Computed values

formula  symmetry  functional  remark  highest phonon wavenumber at q = 0 (without LO–TO splitting) [1/cm]
MnFe3Al4  P4/mmm  DFT-PBEsol  without LO-TO splitting  356
C4H10O  P1  HSE06+D3(BJ)  without LO-TO splitting  3558